Simulation summary

Task: estimate the HSE result for calcite-type FeBO3.
Answer: E_f -2.12 eV/atom